Calculated properties

Compound; Space group; Method; Calculated electronic band gap [eV]
orthorhombic TaNiGe; Pnma; DFT-r2SCAN; 0.00